First-principles data

| formula | space group | system | theory | remark | result | experiment |
|---|---|---|---|---|---|---|
| isoferroplatinum (FePt3) | - | - | BEEF-vdW | not the ground state | density of states within about 0.4 eV of the Fermi level 1.079 states/eV per atom; spin polarisation near the Fermi level -41.55 %; largest spin moment on one atom 3.182 μB | ordered moment 3.3 μB (Cu3Au type, for Fe, atomically ordered, neutron diffraction) |
| Ti3Nb3GeSi2(10-10) slab | P-62m, #189 | 17.7-Å-thick slab | HSE | - | density of states within about 0.2 eV of the Fermi level 0.383 states/eV per atom | - |
| orthorhombic SiS2 | Ibam | Fe substituting for Si, 1 in 16 | BEEF-vdW | - | net spin moment of the cell 4 μB; largest spin moment on one atom 2.950 μB | - |
| TaMo3C2N2 | P-6m2, #187 | - | optB88-vdW | - | density of states within about 0.2 eV of the Fermi level 0.253 states/eV per atom | - |
| TiTa2NbC4 | P4mm, #99 | - | HSE | - | density of states within about 0.2 eV of the Fermi level 0.285 states/eV per atom | - |
| CaMgAg4 | F-43m, #216 | lithium atom occupying a magnesium lattice site, 1-in-4 replacement | r²SCAN | - | substitution energy -0.04 eV | - |
| gallium monosulfide(001) slab | Pnnm, #58 | 10.9-Å-thick slab | DFT-LDA | - | calculated smallest direct gap 1.470 eV | bulk GaS (hexagonal layered, P63/mmc): smallest direct gap 3.1 eV |
| chalcopyrite silver gallium diselenide | - | palladium atom occupying a silver lattice site, 1-in-10 replacement | GGA-PBEsol | doubtful: the moment doesn't fit the electron count, so bands are partly filled on this k-mesh | net spin moment of the cell 0.750 μB; largest spin moment on one atom 0.314 μB | - |